[r2SCAN meta-GGA] diffusion of the pair of substitutional S and a vacancy on Al sites along the Σ5 (210)[001] symmetric tilt grain boundary in L12 Al3Sc (remark: not checked against measurements): segregation energy relative to the same defect in bulk Al3Sc (negative = favourable) = -2.35 eV